Simulation summary

compound	symmetry	system	method	result
FeLiSrO3	#10	-	DFT (PBEsol)	lattice parameter along the a axis 5.945 Å; cell length b 3.427 Å; cell parameter along the c axis 7.919 Å; angle β between the conventional lattice vectors a and c 108.6 deg
Ge2Sn	#156	In dopant on a Sn site (InSn) (site 2 of 2), 1/8 substitution	DFT (PBE)	lattice parameter along the a axis 4.278 Å; cell parameter along the c axis 10.55 Å; mean distance between the dopant and its 4 nearest neighbours 2.635 Å; atomic volume change ΔΩ/Ω0 -0.178 %
W4Cr	R-3m	-	DFT (PBE)	lattice parameter along the a axis 4.431 Å; cell parameter along the c axis 13.55 Å; ρ 17.03 g/cm3; mean nearest-neighbour distance 2.699 Å; min. internuclear distance 2.699 Å
TiSSe	-	sheet	DFT (PBEsol)	lattice parameter along the a axis 3.413 Å; mean nearest-neighbour distance 2.442 Å; separation of the outermost nuclei along the surface normal 2.971 Å; mean nearest-neighbour (NN) distance of titanium for a coordination number of 6 2.470 Å
zinc thioindate	-	freestanding sheet	DFT-LDA	lattice parameter along the a axis 3.828 Å; separation of the outermost nuclei along the surface normal 9.306 Å
ZrHf3S6Se2	#8	-	PBE+D3(BJ)	lattice parameter along the a axis 24.21 Å; cell length b 3.640 Å; cell parameter along the c axis 6.303 Å
MoW2TaN4	#38	C dopant on a N site (CN) (next to 2 Ta and 4 W), C doping level: 12.5%	r2SCAN meta-GGA	lattice parameter along the a axis 2.864 Å; cell length b 5.782 Å; cell parameter along the c axis 10.04 Å; mean distance between the dopant and its 6 nearest neighbours 2.200 Å; atomic volume change ΔΩ/Ω0 0.207 %
SnPtS	#198	As dopant on a S site (AsS), 1/8 substitution	DFT (PBEsol)	lattice parameter along the a axis 6.126 Å; mean distance between the dopant and its 4 nearest neighbours 2.519 Å; atomic volume change ΔΩ/Ω0 0.804 %
Sn3TiS3Se5	#156	-	PBE+D3(BJ)	lattice parameter along the a axis 3.705 Å; cell parameter along the c axis 23.59 Å
Si4CGe3	#38	Al dopant on a Si site (AlSi) (next to 2 C), 1/16 substitution	DFT (PBE)	lattice parameter along the a axis 3.736 Å; cell length b 7.529 Å; cell parameter along the c axis 10.72 Å; mean distance between the dopant and its 2 nearest neighbours 2.269 Å; atomic volume change ΔΩ/Ω0 0.099 %
K5Sr2As3	Fmmm	Te substituting for As (12-fold site), 1 in 9	DFT (PBE)	lattice parameter along the a axis 7.746 Å; cell length b 7.748 Å; cell parameter along the c axis 25.10 Å; mean distance between the dopant and its 12 nearest neighbours 3.827 Å; atomic volume change ΔΩ/Ω0 2.080 %
SrCaTi2O6	I-42m	Ba substituting for Sr, 1 in 4	r2SCAN meta-GGA	lattice parameter along the a axis 5.465 Å; cell parameter along the c axis 7.857 Å; mean distance between the dopant and its 12 nearest neighbours 2.795 Å; atomic volume change ΔΩ/Ω0 1.046 %
Ta2HfC3	#10	-	r2SCAN meta-GGA	lattice parameter along the a axis 5.534 Å; cell length b 3.192 Å; cell parameter along the c axis 7.821 Å; angle β between the conventional lattice vectors a and c 90.13 deg
Ti2ZrC	#194	-	DFT (PBEsol)	lattice parameter along the a axis 3.033 Å; cell parameter along the c axis 15.21 Å
W2S3Se	P3m1	As substituting for S (site 3 of 3), 1 in 12	PBE+D3(BJ)	lattice parameter along the a axis 3.201 Å; cell parameter along the c axis 12.17 Å; mean distance between the dopant and its 3 nearest neighbours 2.539 Å; atomic volume change ΔΩ/Ω0 0.003 %
γ-indium(II) selenide	#160	S dopant on a Se site (SSe) (site 1 of 2), 1/14 substitution	PBE+D3(BJ)	lattice parameter along the a axis 4.026 Å; cell parameter along the c axis 24.87 Å; mean distance between the dopant and its 3 nearest neighbours 2.550 Å; atomic volume change ΔΩ/Ω0 -0.731 %